Calculated properties

compound  symmetry  system  experiment  functional  remark  result
Co₂MnWP₂  Pmn2₁, No. 31  -  -  MACE-MPA-0 (machine-learned potential)  -  average volume per atom 12 Å3/atom
B₂NP  R3m, No. 160  neutral B vacancy (V_B) (next to 3 N and 1 P), simulation box of 28 atoms  -  LDA  -  calculated energy gap between occupied and unoccupied states 0.000 eV
As₂S₃  P1̄, No. 2  -  -  PBEsol+D3(BJ)  -  effective mass of electrons 0.58 m_0
Nb₄W₈TaMo  Amm2, No. 38  -  -  PET-OMat-S (machine-learned potential)  -  average volume per atom 17 Å3/atom
TiSnGe₄Si₂O₁₆  Pmm2, No. 25  -  -  PBEsol+U  -  effective mass of electrons 0.45 m_0
ordered InP₀.₆Sb₀.₄  Imm2, No. 44  -  -  PBEsol  -  average volume per atom 29 Å3/atom
ordered Zr₀.₅Ti₀.₅Si₂  Amm2, No. 38  substitutional Ge on the Si site (Ge_Si) (site 4 of 4), site fraction 1/20  -  r²SCAN  -  average DOS within approximately ±0.4 eV of the Fermi level 0.265 states/eV per atom
Cu2InAlO4  R-3m  (11-20) surface, 7.7 Å film  -  r²SCAN  -  CBM depth below vacuum 4.0 eV
ZrSeTe  P3m1, No. 156  isolated sheet, 3 layers thick  -  r²SCAN  doubtful  WF 5.0 eV
Li₂CuO₂  C2/m, No. 12  substitutional Fe on the Cu site (Fe_Cu), site fraction 1/5  -  PBEsol  -  lattice parameter a 4.693 Å; lattice parameter b 9.136 Å; c lattice constant 2.876 Å; mean dopant-site bond length (CN = 4) 1.857 Å; per-atom volume change ΔV/V_0 0.185 %
2H β-GaSe  -  isolated sheet, 3 layers thick  GaSe (phase not stated): ionisation energy 5.4 eV  LDA+SOC  -  ionization potential (IP) 5.5 eV
β-HfNI  -  -  -  PET-OMat-S+D3(BJ) (machine-learned potential)  -  average volume per atom 20 Å3/atom
CaF₂ (010) surface  Pnma, No. 62  3.6 Å thin film  CaF2 (fluorite, Fm-3m): surface energy 0.45 J/m² (controlled cleavage)  PBEsol  -  surface formation energy 0.3 J/m^2
NbMoCN  P3m1, No. 156  -  -  PBE  -  c13 173.7 GPa; c33 743.3 GPa; c44 248.0 GPa; ν_VRH 0.241; speed of sound (longitudinal, polycrystalline) 8.350 km/s; S-wave velocity of the polycrystalline material 4.876 km/s
KH₂N (100) surface  P4₂/ncm, No. 138  9.9 Å thin film  -  PET-OMat-S+D3(BJ) (machine-learned potential)  -  surface formation energy 0.2 J/m^2
Si₂CGe (112̄0) surface  P3m1, No. 156  8.7 Å thin film  -  PBEsol  -  average nearest-neighbor distance ⟨d_NN⟩ 1.997 Å; film thickness t from the outermost nuclear positions 8.642 Å; separation of the closest pair of atoms 1.795 Å
IrMoO5  Amm2  -  -  SevenNet-0 (machine-learned potential)  -  isotropic shear modulus μ (Hill approximation) 41.38 GPa; Hill-averaged Young's modulus 115.1 GPa
orthorhombic PtSi  -  substitutional Al on the Si site (Al_Si), doped with 25% aluminum  -  PBEsol  -  lattice parameter a 5.538 Å; lattice parameter b 3.610 Å; c lattice constant 5.990 Å; mean dopant-site bond length (CN = 8) 2.618 Å; per-atom volume change ΔV/V_0 0.515 %
Ge3SiO8  P2/m  -  -  HSE06@PBE  -  calculated band gap 3.7 eV
Ti₃Sn₂Sb₂  C2/m, No. 12  -  -  PBEsol  -  average volume per atom 22 Å3/atom
tetragonal WO₃  P4/ncc, No. 130  neutral H interstitial (Hᵢ), 32-atom supercell, W-rich conditions  -  r²SCAN  -  E_form -0.2 eV
Fe₂PtNi (110) surface  Pmmm, No. 47  6.3 Å thin film  -  PBEsol  -  average DOS within approximately ±0.2 eV of the Fermi level 0.861 states/eV per atom; electron spin polarization in an energy window around E_F -66.97 %; maximum site-projected spin moment 2.854 μB
Mn₂AlB₂ MAB phase (100) surface  -  5.7 Å thin film  -  PBEsol  -  magnetic moment per atom 0.5 μB per atom
Si3C2Ge  Imm2  -  -  MACE-MPA-0 (machine-learned potential)  -  isotropic shear modulus μ (Hill approximation) 68.91 GPa; Hill-averaged Young's modulus 179.9 GPa; ν_VRH 0.305; H_V (empirical estimate) 10.40 GPa; speed of sound (longitudinal, polycrystalline) 8.074 km/s; S-wave velocity of the polycrystalline material 4.276 km/s
Hf₂ZrS₆  P3̄1m, No. 162  -  -  LDA  doubtful: it includes the strain energy of another functional's geometry  enthalpy of formation -1.7 eV atom⁻¹
NiAl  C2/m  (100) surface, 10.7 Å film  -  vdW-DF-C09  doubtful: it includes the strain energy of another functional's geometry  surface formation energy 2.4 J/m^2
HfTi₂NbN₄  P3m1, No. 156  -  -  PBE  -  lattice parameter a 3.008 Å; c lattice constant 10.65 Å
zincblende AlSb  -  -  longitudinal speed of sound 4.91 km/s, transverse speed of sound 2.84 km/s, Debye temperature 292 K  r²SCAN  -  speed of sound (longitudinal, polycrystalline) 4.867 km/s; S-wave velocity of the polycrystalline material 2.780 km/s; elastic-constant Debye temperature T_D 297.4 K
HfSn₃Se₈  P3̄m1, No. 164  isolated sheet, layer count 1  -  PBE+D3(BJ)  -  average nearest-neighbor distance ⟨d_NN⟩ 2.703 Å; height difference Δz between the highest and lowest atoms 3.216 Å; lattice parameter a 7.609 Å
zincblende Si₀.₅Ge₀.₅  -  -  -  PBE  -  bulk elastic modulus 74 GPa
ZnN₄H₈Br₂  C2/m, No. 12  neutral N on the Br site (N_Br), pure-element reservoirs, 30-atom supercell  -  PBEsol  -  E_form 6.0 eV
NbWS₃Se  P3m1, No. 156  neutral Se on the W site (Se_W), simulation box of 24 atoms  -  GFN1-xTB (tight binding)  -  average DOS within approximately ±0.4 eV of the Fermi level 0.639 states/eV per atom